Calculated properties

Crystal, Symmetry, System, Theory, Remark, Result
PdGaF6, P-1, "(010) surface, 3.7 Å film", PBEsol, -, surface energy 0.4 J/m^2
Mg2AuAg, -, "(110) thin film, about 9 Å thick, with copper in place of the outermost silver", HSE06, doubtful, work function φ 3.9 eV
TiRu2NiAl2, P4mm, "Mo substituting for Ti, 1 in 4", HSE06, -, substitution energy 2.3 eV
Ag5InSn, C2/c, "neutral V(In), 28-atom supercell, referenced to the pure elements", PBEsol, -, defect formation energy 1.1 eV
Hg3Zn2Te5, R3m, "(11-20)-oriented surface, 4.5 Å thick film", N12, -, E_vac − E_CBM 3.3 eV
LuYO4, Cm, "(010)-oriented surface, 9.1 Å thick film", HSEsol+SOC, -, theoretical energy band gap 3.8 eV
SrB2C2, I4/mcm, -, PET-OMAD-S (machine-learned potential), -, bulk modulus B 133 GPa
Y2PtSi, -, "(001) thin film, thickness ≈ 7 Å, indices referred to the ordered cell, La substituted for the outermost Y", HSEsol+SOC, -, work function φ 2.0 eV